Calculated properties

diiron silicide (space group P-62m) by HSE => calculated energy band gap 0.00 eV
Cd8S6TeSe (space group Pm) by TM (remark: doubtful: it includes the strain energy of another functional's geometry) => E_mix (ref. Cd4S3Te and Cd4S3Se, both R3m) 0.276 meV atom⁻¹
Sr5Ag2Zn (space group Fmmm), Y_Sr defect (9-fold site), 1 in every 20 substituted by TM (remark: doubtful: it includes the strain energy of another functional's geometry) => energy of substitution 0.42 eV
TaNb4Si3 (space group C2/c), neutral Nb_Ta defect, 32-site supercell by r²SCAN => average outward displacement of the defect's nearest neighbors 0.001 Å, maximum host-atom displacement Δr_max 0.012 Å